amorphous InGaZnO₄ quenched at 270 K/ps, O atom (bonded to 3 In; 2.69 Å from the defect) at an O vacancy holding two H (charge 0; as two H on metals; the missing O was bonded to 2 In and 1 Ga; nearest metals Ga at 1.8 Å, In at 2.3 Å, Zn at 2.8 Å, In at 2.9 Å and Zn at 3.5 Å); DFT (r2SCAN) (remark: not checked against measurements; a learned potential made the glass; includes a lasting rearrangement of the glass; with the core hole its sign may differ); initial-state O 1s binding-energy shift (relative to its element's mean in the defect-free film): 0.00 eV; initial-state O 1s binding-energy shift (relative to the same atom without the defect): 0.02 eV